Simulation summary

compound  symmetry  case  method  remark  result
rhombohedral ordered SnS₀.₂Se₀.₄Te₀.₄  R3m, No. 160  -  DFT (PBEsol)  -  elastic constant C44 50.22 GPa; Poisson's ratio (Hill average) 0.257; longitudinal speed of sound in a polycrystal 3.863 km/s; transverse speed of sound in a polycrystal 2.210 km/s; elastic Debye temperature 242.2 K
Ca3Al4Zn2  P-62m  on the lattice of Ca3Al4Sn2  DFT (PBEsol)  -  resistivity from phonons at 300 K (in the basal plane) 37.52 μΩ cm; resistivity from phonons at 300 K (along c) 18.29 μΩ cm; electron-phonon coupling constant λ 0.390; electrons' mean free path at 300 K 6.594 nm
orthorhombic La₄PtIn₃  Pmm2, No. 25  in the La₄NiIn₃ lattice  DFT (r2SCAN)  -  lowest optical phonon at the zone centre (negative if imaginary) -25.22 cm⁻¹
tetragonal W₅TaAl₂  P4̄m2, No. 115  -  hybrid DFT (HSE06)  -  volume 15.5 Å³ per atom
tetragonal Cs₂AuCl  P4/mmm, No. 123  -  SevenNet-l3i5 (machine-learned potential)  -  formation energy -1.12 eV per atom
hexagonal ordered Rb₀.₅Na₀.₅ScS₂  P6̄m2, No. 187  -  DFT (r2SCAN)  -  formation energy -2.02 eV per atom
MoNi3  Pmmn  -  DFT (PBEsol)  without LO-TO splitting  highest zone-center phonon frequency 279 cm⁻¹
tetragonal Rb₂InH₅  I4mm, No. 107  -  DFT (r2SCAN)  without LO-TO splitting  highest zone-center phonon frequency 1609 cm⁻¹
NiSnO2  P63/mmc  -  PET-OMat-S (machine-learned potential)  not the ground state  lowest optical phonon at the zone centre (negative if imaginary) 19.04 cm⁻¹
3R-molybdenum(IV) selenide  -  -  GFN1-xTB (tight binding)  doubtful: it relaxed to a cell whose proportions differ from the given one's by over 8%  volume 20.2 Å³ per atom
monoclinic CaPbCdO₂ICl  Cm, No. 8  -  r2SCAN+rVV10  -  calculated smallest direct gap 3.564 eV
monoclinic Zr₂TaCN  C2, No. 5  -  DFT (r2SCAN)  -  density 9.214 g/cm³; mean distance to the nearest neighbour 2.213 Å; lattice constant a 9.697 Å; lattice constant b 5.615 Å; lattice constant c 6.143 Å; β of the conventional cell 122.9 °